At the HSE06 ΔSCF on r²SCAN+rVV10 geometries level, an Al atom (bonded to 3 C, and to O and Al of the surface) of intact adsorbed AlEt3 on pristine (0001) facet of α-phase Al2O3 (coverage 0.73 per nm²) (remark: its lab check passed, but had no case like this; at best metastable, as a reacted form is lower) shows a core-level Al 2p3/2 binding-energy shift (relative to the substrate's own line) of -0.26 eV.